Simulation summary

With DFT-LDA, we obtain for In substituting for Zr in ZrTiTe4 (P2/m) (1 in 4) a N(E) within ~0.4 eV of E_F of 0.479 states/eV per atom.

With HSE, we obtain for the (100) surface of Cd2SnGeP4 (I-4) (14.5 Å film) a VBM depth below vacuum of 5.25 eV.

Calculations on substitutional Y on the Ti site in ilmenite-type ZnTiO3 (1-in-8 replacement) with r²SCAN yield a substitutional energy of 2.33 eV.

With HSE, we obtain for a (110) film of Ru3Ir2NiAl2 (about 8 Å thick (on the ordered crystal's own axes), with Ti for the outermost Al) a calculated bandgap of 0.00 eV.

Calculations on Hg2Sb2O7 (Fd-3m) with HSE yield a calculated widest gap in the density of states around E_F of 1.546 eV and a calculated HOMO-LUMO gap of 1.546 eV.

With r2SCAN+D3(BJ), we obtain for monoclinic W2SnS4Se2 (No. 8) an a-axis lattice constant of 17.88 angstrom, a lattice constant b of 3.330 angstrom, a length of lattice vector c of 6.539 angstrom, a theoretical density of 6.928 g/cm^3, a mean distance to the closest neighbouring atom of 2.461 angstrom and a conventional-cell β of 108.0 °.

With GGA-PBEsol, we obtain for substitutional Mo on the Fe site in L12 Ni3Fe (No. 221) (1-in-8 replacement) a N(E) within ~0.4 eV of E_F of 0.899 states/eV per atom, a spin polarisation in the vicinity of the Fermi level of -48.38 %, a total spin magnetic moment of the cell of 33.85 Bohr magnetons and a largest local spin magnetic moment μ_spin of 2.985 Bohr magnetons.

Calculations on rhombohedral MgCoO3 (10-11) (No. 148) (t_film = 8.1 Å) with HSE yield an electron affinity (EA) of 3.77 eV.

Calculations on neutral antisite As on the Mn sublattice in monoclinic H2MnAsO5 (No. 15) (36 atoms per supercell) with RS-DDH (remark: not the ground state) yield a calculated widest gap in the density of states around E_F of 3.099 eV, a calculated HOMO-LUMO gap of 3.099 eV, a total spin magnetic moment of the cell of 12 Bohr magnetons and a largest local spin magnetic moment μ_spin of 3.470 Bohr magnetons.

Calculations on Sb substituting for S (site 1 of 3) in Pb5SnS3Se3 (P3m1) (1 in 9) with HSE yield a calculated widest gap in the density of states around E_F of 0.339 eV and a largest local spin magnetic moment μ_spin of 0.110 Bohr magnetons.

Calculations on monoclinic W2CoRuCu3Ni (No. 12) with GGA-PBEsol yield a N(E) within ~0.4 eV of E_F of 1.051 states/eV per atom, a spin polarisation in the vicinity of the Fermi level of 4.87 %, an ω_max(Γ) of the simulation cell of 258.2 cm-1 and a largest local spin magnetic moment μ_spin of 0.448 Bohr magnetons.

With MS-PBEl, we obtain for triclinic Ni8SnAs2 (100) (No. 2) (t_film = 8.2 Å) a work function φ of 4.59 eV.